Computed values

When an added O atom (bonded to 1 Ta at 1.77 Å and 1 Al at 1.91 Å with an angle of 168°; 2.0 Å into the amorphous Al2O3 from the electrode's outer plane) at interstitial O (2.0 Å into the amorphous Al2O3 from the electrode's outer plane) in a stack of TaN(001)–amorphous Al2O3–TaN(001) junction with O added at an areal density of 4.8 nm⁻² is calculated with r2SCAN ΔSCF (remark: atoms' shifts narrowly missed their lab check; one small model of the interface; the stack has a lower, rebuilt form; includes a wider rearrangement of the stack; atoms move off their sites; the shift's zero is unsure by a few tenths of an eV), the O 1s binding energy minus its average over sites 3 to 5.5 Å from the metal in amorphous Al2O3 without the defect is -1.64 eV. When a defect pair of a Hf atom occupying an Al lattice site and H in an interstitial position in alpha-Al2O3 (charge -1, spin 1/2, about C1 symmetry, nucleus: O with 3 Al at 1.81 to 1.91 Å and 1 Hf at 2.09 Å, 2.09 Å from the atom with the most spin) is calculated with DFT-HSE06 (remark: the sign means little, as η is near 1), the nuclear quadrupole coupling constant of ¹⁷O is 2.65 MHz and the EFG asymmetry (V_xx − V_yy)/V_zz is 0.92.